First-principles data

Task: estimate the r2SCAN result for Li2N2Zr [#164].
Answer: mean on-site interatomic force constant (IFC) for Li 93 N/m, mean on-site interatomic force constant (IFC) for Zr 288 N/m and mean on-site interatomic force constant (IFC) for N 196 N/m

Task: estimate the r2SCAN result for GeHfSe [#129].
Answer: mean on-site interatomic force constant (IFC) for Hf 173 N/m, mean on-site interatomic force constant (IFC) for Ge 152 N/m and mean on-site interatomic force constant (IFC) for Se 138 N/m

Q: What does r2SCAN give for orthorhombic Mo3O12Sc2?
A: The mean on-site interatomic force constant (IFC) for Sc is 229 N/m, the mean on-site interatomic force constant (IFC) for Mo is 995 N/m and the mean on-site interatomic force constant (IFC) for O is 264 N/m.

Q: What does r²SCAN+U give for CrF6Ni [#148]?
A: The mean on-site interatomic force constant (IFC) for Ni is 214 N/m, the mean on-site interatomic force constant (IFC) for Cr is 579 N/m and the mean on-site interatomic force constant (IFC) for F is 147 N/m.

Q: What does r2SCAN give for Ba2O4Ta [#139]?
A: The mean on-site interatomic force constant (IFC) for Ba is 91 N/m, the mean on-site interatomic force constant (IFC) for Ta is 390 N/m and the mean on-site interatomic force constant (IFC) for O is 143 N/m.

Q: What does r2SCAN give for DyAsSe [Pnma]?
A: The mean on-site interatomic force constant (IFC) for Dy is 124 N/m, the mean on-site interatomic force constant (IFC) for As is 100 N/m and the mean on-site interatomic force constant (IFC) for Se is 117 N/m.

Task: estimate the r²SCAN+rVV10 result for rock-salt TlBr [Fm-3m].
Answer: mean on-site interatomic force constant (IFC) for Tl 25 N/m and mean on-site interatomic force constant (IFC) for Br 25 N/m

Task: estimate the r2SCAN result for Al2CaGa2 [#139].
Answer: mean on-site interatomic force constant (IFC) for Ca 50 N/m, mean on-site interatomic force constant (IFC) for Ga 114 N/m and mean on-site interatomic force constant (IFC) for Al 94 N/m

Task: estimate the r2SCAN result for In2O4Sr [#227].
Answer: mean on-site interatomic force constant (IFC) for Sr 162 N/m, mean on-site interatomic force constant (IFC) for In 241 N/m and mean on-site interatomic force constant (IFC) for O 160 N/m

Q: What does r2SCAN give for Ag2GaS4Sb [#31]?
A: The mean on-site interatomic force constant (IFC) for Ag is 41 N/m, the mean on-site interatomic force constant (IFC) for Ga is 173 N/m, the mean on-site interatomic force constant (IFC) for Sb is 119 N/m and the mean on-site interatomic force constant (IFC) for S is 118 N/m.

Q: What does r2SCAN give for BaCO3 [#15]?
A: The mean on-site interatomic force constant (IFC) for Ba is 98 N/m, the mean on-site interatomic force constant (IFC) for C is 877 N/m and the mean on-site interatomic force constant (IFC) for O is 367 N/m.

Task: estimate the r2SCAN result for O6RhSmSr3 [#167].
Answer: mean on-site interatomic force constant (IFC) for Sr 115 N/m, mean on-site interatomic force constant (IFC) for Sm 293 N/m, mean on-site interatomic force constant (IFC) for Rh 469 N/m and mean on-site interatomic force constant (IFC) for O 150 N/m

Task: estimate the r2SCAN result for CaPdSi [#14].
Answer: mean on-site interatomic force constant (IFC) for Ca 77 N/m, mean on-site interatomic force constant (IFC) for Pd 112 N/m and mean on-site interatomic force constant (IFC) for Si 124 N/m

Q: What does r²SCAN+rVV10 give for K2NpS6Sc2 [#12]?
A: The mean on-site interatomic force constant (IFC) for K is 37 N/m, the mean on-site interatomic force constant (IFC) for Sc is 132 N/m, the mean on-site interatomic force constant (IFC) for Np is 231 N/m and the mean on-site interatomic force constant (IFC) for S is 106 N/m.

Q: What does r2SCAN give for NbNiSi [#62]?
A: The mean on-site interatomic force constant (IFC) for Nb is 215 N/m, the mean on-site interatomic force constant (IFC) for Ni is 162 N/m and the mean on-site interatomic force constant (IFC) for Si is 225 N/m.

Task: estimate the r2SCAN result for AsB2P [#115].
Answer: mean on-site interatomic force constant (IFC) for B 291 N/m, mean on-site interatomic force constant (IFC) for As 344 N/m and mean on-site interatomic force constant (IFC) for P 346 N/m